We ran DFT-HSE06 on the (110) facet of RuFeIrSi [F-43m] (6.2 Å film) and found that its density of states within about 0.2 eV of the Fermi level is 0.325 states/eV per atom, its spin polarisation near the Fermi level is 6.87 % and its largest spin moment on one atom is 3.642 μB.
When MgCuO2 [P4/mmm] is calculated with PBEsol+D3, the density of states within about 0.4 eV of the Fermi level is 0.343 states/eV per atom.
When a neutral Ga vacancy in Zr6AuGa [Pm-3] (32-atom cell) is calculated with DFT-r2SCAN, the density of states within about 0.4 eV of the Fermi level is 0.964 states/eV per atom.
When La2AgBi [P4/mmm] is calculated with DFT-r2SCAN, the density of states within about 0.4 eV of the Fermi level is 0.841 states/eV per atom.
We ran DFT-PBEsol on Ta4NbV2 [P21/m] and found that its density of states within about 0.4 eV of the Fermi level is 1.424 states/eV per atom and its energy of mixing from Ta4Nb3 and Ta4V3 in the R-3m structure is 10.33 meV/atom.
When the (10-10) facet of iron tetraboride [P63/mmc] (7.4 Å film) is calculated with DFT-HSE06 (remark: doubtful), the work function is 5.0 eV.
When Cr8BC3 [C2] is calculated with DFT-r2SCAN, the formation energy is 0.1 eV per atom.
We ran WC on a Nb-on-Ta substitution (site 2 of 2) in TaWC [P-3m1] (25% Nb) and found that its density of states within about 0.4 eV of the Fermi level is 0.362 states/eV per atom.
We ran DFT-PBEsol on the (110) surface of Sc3Ru2Al [P4/mmm] (4.6 Å film) (remark: doubtful) and found that its density of states within about 0.2 eV of the Fermi level is 0.639 states/eV per atom.
When a Se-on-P substitution in BaInP [Pnma] (1 in 8) is calculated with GAM, the density of states within about 0.4 eV of the Fermi level is 0.285 states/eV per atom.
When the (100) facet of EuPdGe3 [I4mm] (8.9 Å film) is calculated with DFT-r2SCAN, the surface energy is 0.8 J/m².
We ran DFT-r2SCAN on a neutral Al-on-C antisite (site 1 of 2) in Zr3W3Al2C4 [P-3m1] (48-atom cell) and found that its density of states within about 0.4 eV of the Fermi level is 0.350 states/eV per atom.
We ran r²SCAN+SOC on the (11-20) facet of ScPtSn [P63mc] (9.0 Å film) and found that its density of states within about 0.2 eV of the Fermi level is 0.611 states/eV per atom.
When an Ag-on-Pt substitution in RuPt2Al4 [R-3m] (1 in 8) is calculated with DFT (LDA) (remark: doubtful: it includes the strain energy of another functional's geometry), the substitution energy is 2.1 eV.
When Ir2Bi2TeS [P21] is calculated with DFT-r2SCAN, the mean electron effective mass is 0.33 electron masses.
When the (110) facet of Zr3InC [C2/m] (8.4 Å film) is calculated with DFT-r2SCAN, the surface energy is 1.8 J/m².
When B2 CaCd [Pm-3m] is calculated with DFT (LDA), the density of states within about 0.4 eV of the Fermi level is 0.685 states/eV per atom.
We ran HISS on a neutral Mo vacancy (site 1 of 5) in Nb3Mo5CN7 [Pm] (32-atom cell) and found that its density of states within about 0.4 eV of the Fermi level is 0.260 states/eV per atom.
When Ba3Mg6Pt3AgAu2 [Fmm2] is calculated with MACE-MPA-0 (machine-learned potential), the bulk modulus is 44 GPa.
When a neutral Au vacancy (site 1 of 4) in Au7Sb3 [P-1] (30-atom cell) is calculated with DFT-PBEsol, the density of states within about 0.4 eV of the Fermi level is 0.388 states/eV per atom.
When a thin film exposing the (11-20) face of Hf4InC2Sb (about 8 Å thick (on the ordered crystal's own axes), with Bi for the outermost Sb) is calculated with N12, the calculated band gap is 0.0 eV.
We ran SOGGA on the (001) facet of indium(I) selenide [Cmcm] (12.0 Å film) and found that its calculated band gap is 0.0 eV.
When a sheet of ZrTaSn2Se8 [P2/m] (1 layer) is calculated with r²SCAN+D3(BJ), the formation energy is -0.7 eV per atom.
We ran BEEF-vdW on MgCu2GeSe4 [I-42m] (remark: doubtful: the gap is so narrow that the bands may be inverted) and found that its mean electron effective mass is 0.06 electron masses.
We ran DFT-r2SCAN on the (100) facet of lead diselenide [I4/mcm] (12.8 Å film) and found that its ionization potential is 4.9 eV.
When a neutral Br interstitial in FeOBr [P2/c] (24-atom cell) is calculated with r²SCAN+rVV10 (remark: doubtful: the moment doesn't fit the electron count, so bands are partly filled on this k-mesh), the calculated widest gap near the Fermi level is 0.555 eV and the calculated gap between filled and empty levels is 0.000 eV.
We ran TM on neutral antisite Se on the vanadium sublattice in MoVSe4 [Pmma] (24-atom cell, from the pure elements) (remark: doubtful: it includes the strain energy of another functional's geometry) and found that its formation energy is 3.9 eV.
We ran DFT-PBEsol on a Hg-on-Al substitution (site 2 of 2) in D022 vanadium trialuminide (1 in 27) and found that its substitution energy is 1.0 eV.
We ran DFT-HSE06 on FeAu4 [I4/mmm] and found that its density of states within about 0.2 eV of the Fermi level is 0.266 states/eV per atom, its spin polarisation near the Fermi level is -16.92 % and its largest spin moment on one atom is 3.433 μB.
When RuRh2Pd [P4/mmm] is calculated with DFT-PBEsol, the elastic Debye temperature is 477.0 K.
When Cu2SiSe3 [Cmc21] is calculated with PET-OMAD-S (machine-learned potential), the shear modulus (Hill average) is 29.26 GPa, the Young's modulus (Hill average) is 77.18 GPa, the highest zone-centre vibration of the computed cell is 416.9 cm⁻¹, the Poisson's ratio (Hill average) is 0.319, the longitudinal speed of sound in a polycrystal is 4.535 km/s and the transverse speed of sound in a polycrystal is 2.338 km/s.
We ran DFT-HSE06 on Y3Ge2 [P4/mbm] and found that its calculated band gap is 0.0 eV.